{"compound": "monoclinic Ti2MgN3", "space_group": "C2/m", "method": "r²SCAN", "elastic shear modulus [GPa]": 192, "Young's modulus E [GPa]": 457}
{"compound": "Heusler SnPd2Sc", "space_group": "Fm-3m", "method": "PBEsol", "elastic shear modulus [GPa]": 38, "Young's modulus E [GPa]": 105}
{"compound": "orthorhombic LaAsSe", "space_group": "Pnma", "method": "r2SCAN+rVV10", "elastic shear modulus [GPa]": 41, "Young's modulus E [GPa]": 101}
{"compound": "DyErNi3P3O", "space_group": "P4/nmm", "method": "r²SCAN", "elastic shear modulus [GPa]": 64, "Young's modulus E [GPa]": 166}